Computed values

[r2SCAN] cubic Ir (Fm-3m), self-supporting film (orientation (110), thickness 0.68 nm), 5 atomic layers, with 9.5 F atoms/nm² adsorbed in an ordered layer on the top face, 300 K, current along [001] (remark: not checked against measurements; magnetic here, unlike the bulk, perhaps spuriously; functionals differ widely on its moments): width-normalised Sharvin conductance G_Sh/W = 7.71 G₀/nm, ballistic conductance per unit cross-sectional area = 0.877 ×10¹⁵ S/m², ballistic conductance per unit area normalised by its bulk value = 0.434, relative conductivity σ/σ_bulk (constant-τ approximation, same τ for both) = 0.204, majority-spin ballistic conductance fraction G_maj/(G_maj + G_min) = 49 %, ballistic conductance relative to the clean film along the same crystal direction = 0.675
[RPBE on rescaled r²SCAN geometries] tetragonal MoSi2 (I4/mmm), self-supporting film (orientation (110), thickness 0.68 nm), 3 atomic layers, with 5.6 Cl atoms/nm² adsorbed in an ordered layer on the top face, 300 K, current along [1-1-1] (remark: not checked against measurements): width-normalised ballistic conductance for a chemical potential shift of -0.2 eV = 3.50 G₀/nm, width-normalised ballistic conductance for a chemical potential shift of -0.1 eV = 4.86 G₀/nm, width-normalised ballistic conductance for a chemical potential shift of +0.1 eV = 4.21 G₀/nm, width-normalised ballistic conductance for a chemical potential shift of +0.2 eV = 3.82 G₀/nm
[PBEsol on rescaled r²SCAN geometries] tetragonal Mo2N (I41/amd), self-supporting film (orientation (100), thickness 0.64 nm), 3 atomic layers, 300 K, current along [010] (remark: not checked against measurements): width-normalised ballistic conductance for a chemical potential shift of -0.2 eV = 5.42 G₀/nm, width-normalised ballistic conductance for a chemical potential shift of -0.1 eV = 5.78 G₀/nm, width-normalised ballistic conductance for a chemical potential shift of +0.1 eV = 4.15 G₀/nm, width-normalised ballistic conductance for a chemical potential shift of +0.2 eV = 5.84 G₀/nm
[r2SCAN] orthorhombic Ru2Si (Pnma), self-supporting film (orientation (100), thickness 0.44 nm), 10 atomic layers, both faces Ru-terminated and cut 0.18 Å above the next Si layer, 300 K, current along [001] (remark: not checked against measurements; magnetic here, unlike the bulk, perhaps spuriously; functionals differ widely on its moments; a lower magnetic state may have been missed): width-normalised Sharvin conductance G_Sh/W = 2.68 G₀/nm, ballistic conductance per unit cross-sectional area = 0.472 ×10¹⁵ S/m², ballistic conductance per unit area normalised by its bulk value = 0.872, relative conductivity σ/σ_bulk (constant-τ approximation, same τ for both) = 0.655, majority-spin ballistic conductance fraction G_maj/(G_maj + G_min) = 30 %
[RPBE on rescaled r²SCAN geometries] orthorhombic PtSi (Pnma), self-supporting film (orientation (100), thickness 0.84 nm), 12 atomic layers, both faces Si-terminated and cut 0.96 Å above the next Pt layer, 300 K, current along [010] (remark: not checked against measurements): width-normalised ballistic conductance for a chemical potential shift of -0.2 eV = 6.07 G₀/nm, width-normalised ballistic conductance for a chemical potential shift of -0.1 eV = 5.87 G₀/nm, width-normalised ballistic conductance for a chemical potential shift of +0.1 eV = 5.39 G₀/nm, width-normalised ballistic conductance for a chemical potential shift of +0.2 eV = 4.70 G₀/nm
[PBEsol on rescaled r²SCAN geometries] Cu (Fm-3m), free-standing 0.72 nm thick (100) film, 4 atomic layers, with 7.8 Cl atoms/nm² adsorbed in an ordered layer on the top face, 300 K, current along [011] (remark: not checked against measurements): width-normalised Sharvin conductance G_Sh/W = 7.49 G₀/nm, ballistic conductance per unit cross-sectional area = 0.814 ×10¹⁵ S/m², ballistic conductance per unit area normalised by its bulk value = 0.688, relative conductivity σ/σ_bulk (constant-τ approximation, same τ for both) = 0.459, ballistic conductance relative to the clean film along the same crystal direction = 0.660
[RPBE on rescaled r²SCAN geometries] hexagonal MoP (P-6m2), self-supporting film (orientation (10-10), thickness 0.84 nm), 6 atomic layers, unlike faces with the top one P-terminated, with 9.7 H atoms/nm² adsorbed in an ordered layer on the top face, 300 K, current along [0001] (remark: not checked against measurements): width-normalised ballistic conductance for a chemical potential shift of -0.2 eV = 6.57 G₀/nm, width-normalised ballistic conductance for a chemical potential shift of -0.1 eV = 7.99 G₀/nm, width-normalised ballistic conductance for a chemical potential shift of +0.1 eV = 7.11 G₀/nm, width-normalised ballistic conductance for a chemical potential shift of +0.2 eV = 5.83 G₀/nm
[PBEsol] Pt (Fm-3m), free-standing 4.07 nm thick (111) film, 18 atomic layers, 300 K, current along [1-21] (remark: not checked against measurements): width-normalised ballistic conductance for a chemical potential shift of -0.2 eV = 96.6 G₀/nm, width-normalised ballistic conductance for a chemical potential shift of -0.1 eV = 98.7 G₀/nm, width-normalised ballistic conductance for a chemical potential shift of +0.1 eV = 79.5 G₀/nm, width-normalised ballistic conductance for a chemical potential shift of +0.2 eV = 66.7 G₀/nm
[PBEsol on rescaled r²SCAN geometries] IrAl (Pm-3m), free-standing 1.06 nm thick (110) film, 5 atomic layers, with 7.9 N atoms/nm² adsorbed in an ordered layer on the top face, 300 K, current along [001] (remark: not checked against measurements): width-normalised ballistic conductance for a chemical potential shift of -0.2 eV = 11.1 G₀/nm, width-normalised ballistic conductance for a chemical potential shift of -0.1 eV = 10.4 G₀/nm, width-normalised ballistic conductance for a chemical potential shift of +0.1 eV = 8.62 G₀/nm, width-normalised ballistic conductance for a chemical potential shift of +0.2 eV = 8.54 G₀/nm
[RPBE on rescaled r²SCAN geometries] cubic Rh (Fm-3m), self-supporting film (orientation (111), thickness 1.1 nm), 5 atomic layers, with 8 O atoms/nm² adsorbed in an ordered layer on the top face, 300 K, current along [10-1] (remark: not checked against measurements; functionals differ widely on its moments): width-normalised Sharvin conductance G_Sh/W = 21.5 G₀/nm, ballistic conductance per unit cross-sectional area = 1.49 ×10¹⁵ S/m², ballistic conductance per unit area normalised by its bulk value = 0.661, relative conductivity σ/σ_bulk (constant-τ approximation, same τ for both) = 0.444, ballistic conductance relative to the clean film along the same crystal direction = 0.821
[RPBE on rescaled r²SCAN geometries] orthorhombic NiSi (Pnma), self-supporting film (orientation (100), thickness 0.77 nm), 12 atomic layers, both faces Si-terminated and cut 0.87 Å above the next Ni layer, 300 K, current along [010] (remark: not checked against measurements): width-normalised Sharvin conductance G_Sh/W = 6.30 G₀/nm, ballistic conductance per unit cross-sectional area = 0.626 ×10¹⁵ S/m², ballistic conductance per unit area normalised by its bulk value = 1.11, relative conductivity σ/σ_bulk (constant-τ approximation, same τ for both) = 0.717
[RPBE on rescaled r²SCAN geometries] hexagonal Os (P63/mmc), self-supporting film (orientation (10-10), thickness 0.47 nm), 4 atomic layers, both faces Os-terminated and cut 0.79 Å above the next layer, 300 K, current along [0001] (remark: not checked against measurements): width-normalised ballistic conductance for a chemical potential shift of -0.2 eV = 9.86 G₀/nm, width-normalised ballistic conductance for a chemical potential shift of -0.1 eV = 9.21 G₀/nm, width-normalised ballistic conductance for a chemical potential shift of +0.1 eV = 10.3 G₀/nm, width-normalised ballistic conductance for a chemical potential shift of +0.2 eV = 9.27 G₀/nm